Task: estimate the AM05 result for Sc7Ga5Ge6O30 (space group P1) (remark: doubtful: it includes the strain energy of another functional's geometry).
Answer: enthalpy of mixing ΔH_mix from the C2/c end members Sc₂GeO₅ and Ga₂GeO₅ 23.63 meV/atom